| Formula | Case | Theory | Shortest Zn-Cu contact [Å] | Bader-analysis charge state of the zinc solute (negative = electrons gained) [e] | Solute-induced expansion normal to the boundary (relative to the clean boundary) [Å] |
|---|---|---|---|---|---|
| Zn solute at the Σ13(320)[001] symmetric tilt grain boundary of fcc Cu | sitting substitutionally on Cu positions, solute excess counted as 1.45 solute atoms per nm² | r2SCAN | 2.67 | 0.29 | 0.03 |